Simulation summary

Sn$_{3}$PtS$_{8}$ [P2/m] by rev-vdW-DF2 => orientationally averaged effective hole mass (harmonic average) 0.621 mₑ
Ba$_{2}$AuP [Fm$\bar{3}$m] by r²SCAN => orientationally averaged effective hole mass (harmonic average) 0.266 mₑ
InGa$_{2}$Te$_{3}$ [Cm], freestanding sheet, 1 layer by r2SCAN+D3(BJ) => orientationally averaged effective hole mass (harmonic average) 0.351 mₑ
ZnAl$_{2}$SnN$_{4}$ [Pm] by GGA-PBEsol => orientationally averaged effective hole mass (harmonic average) 0.493 mₑ, maximum zone-centre vibrational frequency of the computational cell 723.1 cm⁻¹
NaMg$_{2}$AlSe$_{3}$S [Cm] by HSE (remark: doubtful) => orientationally averaged effective hole mass (harmonic average) 1.706 mₑ
Cs$_{2}$BaCd$_{2}$S$_{4}$ [C2/m] by r²SCAN (remark: doubtful) => orientationally averaged effective hole mass (harmonic average) 1.671 mₑ
Mo$_{2}$S$_{2}$SeTe [Pm], freestanding sheet, 2 layers by rVV10 => orientationally averaged effective hole mass (harmonic average) 3.000 mₑ
SiSe$_{2}$ [P$\bar{4}$m2], freestanding sheet, 3 layers by rSCAN => orientationally averaged effective hole mass (harmonic average) 0.521 mₑ
AlAsSiS [P3m1], freestanding sheet, 1 layer by r2SCAN+D4+SOC => orientationally averaged effective hole mass (harmonic average) 0.181 mₑ
Cs$_{2}$SCl$_{4}$Br$_{2}$ [I4/mmm] by GGA-PBEsol => orientationally averaged effective hole mass (harmonic average) 2.066 mₑ, Voigt–Reuss–Hill shear modulus 6.71 GPa, VRH Young's modulus 16.92 GPa, C11 23.03 GPa, C12 5.90 GPa
Ru$_{4}$SbAs$_{3}$S$_{4}$ [P1] by GGA-PBEsol => orientationally averaged effective hole mass (harmonic average) 1.046 mₑ, ΔH$_{mix}$ relative to RuAsS (P21) and RuSbS (P21) 28.81 meV/atom
Cu$_{2}$ZnSiS$_{3}$Te [Cm] by TM => orientationally averaged effective hole mass (harmonic average) 0.779 mₑ
rhombohedral RbLi2YCl6 [R-3] by GGA-PBEsol (remark: doubtful) => orientationally averaged effective hole mass (harmonic average) 1.446 mₑ
Cs2BaSn2S4 [C2/m] by r2SCAN+SOC => orientationally averaged effective hole mass (harmonic average) 0.639 mₑ
CsRbSnBr$_{6}$ [F$\bar{4}$3m] by DFT-LDA (remark: doubtful) => orientationally averaged effective hole mass (harmonic average) 0.954 mₑ
Ge$_{3}$SeTe$_{2}$ [P3m1] by GGA-PBEsol (remark: doubtful) => orientationally averaged effective hole mass (harmonic average) 0.078 mₑ